Simulation summary

| formula | space group | measured | theory | remark | result |
|---|---|---|---|---|---|
| trigonal NaLaCdCl6 (sodium lanthanum cadmium chloride) | P-31c | - | HSE06 hybrid DFT | - | calculated smallest direct gap 5.72 eV; calculated Eg^SOC 5.69 eV |
| Ba(VO)2(HSeO3)2(SeO3)2 | P21/c | - | HSE06 hybrid DFT | - | calculated smallest direct gap 3.76 eV |
| triclinic C18H28Br2 | P-1 | - | HSE06 hybrid DFT | - | calculated smallest direct gap 5.04 eV; calculated Eg^SOC 5.01 eV |
| (NO2)2(S3O10) | Cc | - | HSE06 hybrid DFT | - | calculated smallest direct gap 4.03 eV; calculated Eg^SOC 4.03 eV |
| cubic NbVF6 (niobium vanadium fluoride) | Fm-3m | - | HSE06 hybrid DFT | - | calculated smallest direct gap 2.05 eV |
| monoclinic Cs2Li2PuO4 (cesium lithium plutonium oxide) | C2/m | - | r2SCAN meta-GGA | - | calculated smallest direct gap 1.51 eV; calculated Eg^SOC 1.21 eV |
| rhombohedral Cs4PbMg3F12 (cesium lead magnesium fluoride) | R-3m | - | HSE06 hybrid DFT | - | calculated smallest direct gap 7.15 eV; calculated Eg^SOC 5.99 eV; calculated lowest direct energy gap with spin–orbit effects 6.35 eV |
| tetragonal NaCd2AlSe4 (sodium cadmium aluminum selenide) | I-42m | - | HSE06 hybrid DFT | - | calculated smallest direct gap 2.36 eV; calculated Eg^SOC 2.29 eV |
| tetragonal Ta9NbO25 (tantalum niobium oxide) | I-4 | - | HSE06 hybrid DFT | - | calculated smallest direct gap 4.43 eV; calculated Eg^SOC 4.36 eV; calculated lowest direct energy gap with spin–orbit effects 4.41 eV |
| tetragonal RhNbO4 (rhodium niobium oxide) | I4_1md | - | HSE06 hybrid DFT | - | calculated smallest direct gap 2.52 eV; calculated Eg^SOC 2.50 eV |
| monoclinic FrCaPS4 | P2_1/m | - | HSE06 hybrid DFT | - | calculated smallest direct gap 3.81 eV; calculated Eg^SOC 3.71 eV; calculated lowest direct energy gap with spin–orbit effects 3.81 eV |
| tetragonal Pr3Si6N11 | P4bm | - | HSE06 hybrid DFT | 4f levels left out | calculated smallest direct gap 4.07 eV |
| orthorhombic RbP5 (rubidium phosphide) | Pmc2_1 | - | HSE06 hybrid DFT | - | calculated smallest direct gap 2.06 eV; calculated Eg^SOC 2.05 eV |
| Sr4N2HBr | R-3m | - | HSE06 hybrid DFT | - | calculated smallest direct gap 2.90 eV; calculated Eg^SOC 2.89 eV |
| Fr2AgGaF6 | Fm-3m | - | HSE06 hybrid DFT | - | calculated smallest direct gap 4.79 eV; calculated Eg^SOC 4.73 eV; calculated lowest direct energy gap with spin–orbit effects 4.73 eV |
| triclinic KLi2OsBr8 (potassium lithium osmium bromide) | P-1 | - | HSE06 hybrid DFT | - | calculated smallest direct gap 1.17 eV |
| Cs3La2AcSe6 | C2/m | - | HSE06 hybrid DFT | - | calculated smallest direct gap 3.16 eV; calculated Eg^SOC 2.84 eV; calculated lowest direct energy gap with spin–orbit effects 3.07 eV |
| Sr2NiMoO6 | I4/m | - | GW (G0W0@r2SCAN) | - | calculated smallest direct gap 2.75 eV; renormalisation factor Z at the valence-band maximum 0.64; quasiparticle residue at the bottom of the conduction band 0.74 |
| triclinic Hf2ON2 | P1 | - | HSE06 hybrid DFT | - | calculated smallest direct gap 3.27 eV; calculated Eg^SOC 3.07 eV; calculated lowest direct energy gap with spin–orbit effects 3.25 eV |
| CsSmSe4 | P4/nbm | - | HSE06 hybrid DFT | 4f levels left out | calculated smallest direct gap 1.98 eV |
| CoPO4 | P21 | - | HSE06 hybrid DFT | - | calculated smallest direct gap 3.03 eV |
| monoclinic Li4GdUO6 (lithium gadolinium uranium oxide) | C2 | - | HSE06 hybrid DFT | - | calculated smallest direct gap 3.93 eV |
| triclinic Na2Ce2TiSiO6(CO3)2 | P-1 | - | HSE06 hybrid DFT | - | calculated smallest direct gap 3.17 eV |
| tetragonal Tl6SI4 | P4/mnc | band gap = 2.1 eV, band gap = 2.04 eV | HSE06 hybrid DFT | - | calculated smallest direct gap 2.01 eV; calculated Eg^SOC 1.78 eV; calculated lowest direct energy gap with spin–orbit effects 1.78 eV |
| tetragonal intermetallic Ca8AuBi5 | I-4 | - | HSE06 hybrid DFT | - | calculated smallest direct gap 1.16 eV; calculated Eg^SOC 0.37 eV; calculated lowest direct energy gap with spin–orbit effects 0.62 eV |
| FrHF2 | I4/mcm | - | HSE06 hybrid DFT | - | calculated smallest direct gap 7.83 eV; calculated Eg^SOC 7.54 eV; calculated lowest direct energy gap with spin–orbit effects 7.54 eV |
| orthorhombic Y2Mo3O12 | Pbcn | Y2Mo3O12 (phase not stated): optical gap = 4.1 eV (undoped, sol-gel sample, absorbs water, optical absorption) | HSE06 hybrid DFT | - | calculated smallest direct gap 5.53 eV; calculated Eg^SOC 5.47 eV |
| rhombohedral TlCo2CrCl8 (thallium cobalt chromium chloride) | R-3 | - | HSE06 hybrid DFT | - | calculated smallest direct gap 2.97 eV; calculated Eg^SOC 2.90 eV |
| monoclinic GeO2 | C2 | GeO2 (rutile, P42/mnm): band gap = 4.68 eV | HSE06 hybrid DFT | - | calculated smallest direct gap 5.38 eV; calculated Eg^SOC 5.38 eV |
| tetragonal SrMnSi4O10 | P4/ncc | - | HSE06 hybrid DFT | - | calculated smallest direct gap 3.74 eV |
| Ba3NpTi2O9 | P-3m1 | - | HSE06 hybrid DFT | - | calculated smallest direct gap 2.49 eV |
| tetragonal Cs4Hg3Br10 (cesium mercury bromide) | I4/mmm | - | HSE06 hybrid DFT | - | calculated smallest direct gap 1.36 eV; calculated Eg^SOC 0.09 eV; calculated lowest direct energy gap with spin–orbit effects 1.16 eV |